Calculated properties

Task: estimate the DD-RSH-CAM result for a substitutional P impurity at the Zr site (P_Zr) in tetragonal ZrO₂ (P4₂/nmc).
Answer: distance from the P atom to its nearest neighbour, O (charge +1) 1.55 Å, displacement of the P atom from the lattice site (charge +1) 0.00 Å, distance from the P atom to its nearest neighbour, O (charge -1) 1.60 Å and displacement of the P atom from the lattice site (charge -1) 0.74 Å

Task: estimate the DFT (r2SCAN) result for a P interstitial defect (Pᵢ) in rutile TiO₂.
Answer: distance from the P atom to its nearest neighbour, O (charge +5) 1.52 Å and distance from the P atom to its nearest neighbour, O (charge +4) 1.52 Å

Task: estimate the DD-RSH-CAM result for a substitutional P impurity at the Nb site (P_Nb) in B-Nb₂O₅ (C2/c).
Answer: distance from the P atom to its nearest neighbour, O (charge +4) 1.51 Å, displacement of the P atom from the lattice site (charge +4) 0.88 Å, distance from the P atom to its nearest neighbour, O (charge +2) 1.50 Å, displacement of the P atom from the lattice site (charge +2) 0.61 Å, distance from the P atom to its nearest neighbour, O (charge 0) 1.49 Å and displacement of the P atom from the lattice site (charge 0) 0.54 Å

Task: estimate the DD-RSH-CAM result for a substitutional P impurity at the O site (P_O) in rutile SnO₂ (remark: this charge state isn't settled).
Answer: distance from the P atom to its nearest neighbour, O (charge +5) 1.58 Å, displacement of the P atom from the lattice site (charge +5) 1.69 Å, distance from the P atom to its nearest neighbour, O (charge +3) 1.63 Å, displacement of the P atom from the lattice site (charge +3) 1.39 Å, distance from the P atom to its nearest neighbour, O (charge +1) 1.67 Å and displacement of the P atom from the lattice site (charge +1) 0.91 Å

Q: What does DFT (r2SCAN) give for P on O's site in α-quartz GeO2 (P3121)?
A: The distance from the P atom to its nearest neighbour, O (charge +1) is 1.63 Å, the displacement of the P atom from the lattice site (charge +1) is 1.01 Å, the distance from the P atom to its nearest neighbour, Ge (charge 0) is 2.22 Å, the displacement of the P atom from the lattice site (charge 0) is 0.72 Å, the distance from the P atom to its nearest neighbour, Ge (charge -1) is 2.19 Å and the displacement of the P atom from the lattice site (charge -1) is 0.83 Å.

Q: What does DFT (r2SCAN) give for a substitutional P impurity at the Al site (P_Al) in α-Al₂O₃?
A: The distance from the P atom to its nearest neighbour, O (charge -2) is 1.93 Å, the displacement of the P atom from the lattice site (charge -2) is 0.86 Å, the distance from the P atom to its nearest neighbour, O (charge -4) is 1.72 Å and the displacement of the P atom from the lattice site (charge -4) is 1.26 Å.

Q: What does hybrid DFT (HSE06) give for a substitutional P impurity at the O site (P_O) in cubic Dy₂O₃ (Ia-3)?
A: The distance from the P atom to its nearest neighbour, O (charge +5) is 1.59 Å, the displacement of the P atom from the lattice site (charge +5) is 2.37 Å, the distance from the P atom to its nearest neighbour, O (charge +1) is 1.75 Å, the displacement of the P atom from the lattice site (charge +1) is 1.46 Å, the distance from the P atom to its nearest neighbour, Dy (charge -1) is 2.49 Å and the displacement of the P atom from the lattice site (charge -1) is 0.62 Å.

Q: What does hybrid DFT (HSE06) give for a substitutional P impurity at the O site (P_O) in tetragonal TiPbO₃ (P4mm) (site 1b, first coordination shell 1 × Ti, average site–Ti distance 1.76 Å)?
A: The distance from the P atom to its nearest neighbour, O (charge +7) is 1.54 Å, the displacement of the P atom from the lattice site (charge +7) is 2.56 Å, the distance from the P atom to its nearest neighbour, Ti (charge -1) is 2.25 Å and the displacement of the P atom from the lattice site (charge -1) is 0.12 Å.

Q: What does DD-RSH-CAM give for a substitutional P impurity at the Hf site (P_Hf) in tetragonal HfSiO₄ (I4₁/amd)?
A: The distance from the P atom to its nearest neighbour, O (charge -3) is 1.77 Å and the displacement of the P atom from the lattice site (charge -3) is 0.61 Å.

Task: estimate the DD-RSH-CAM result for a P interstitial defect (Pᵢ) in beta-Ga₂O₃ (remark: this charge state isn't settled).
Answer: distance from the P atom to its nearest neighbour, O (charge +5) 1.52 Å, distance from the P atom to its nearest neighbour, O (charge +3) 1.53 Å and distance from the P atom to its nearest neighbour, O (charge -1) 1.56 Å

Task: estimate the hybrid DFT (HSE06) result for P on Zn's site in Zn2SnO4 (P4122) (on the 4c site with 4 O neighbours at a mean 1.99 Å) (remark: this charge state isn't settled).
Answer: distance from the P atom to its nearest neighbour, O (charge +3) 1.55 Å and displacement of the P atom from the lattice site (charge +3) 0.02 Å

Task: estimate the DFT (r2SCAN) result for a substitutional P impurity at the In site (P_In) in c-In₂O₃ (at the 24d position, 6 × O at ⟨d⟩ = 2.19 Å).
Answer: distance from the P atom to its nearest neighbour, O (charge +2) 1.56 Å and displacement of the P atom from the lattice site (charge +2) 0.44 Å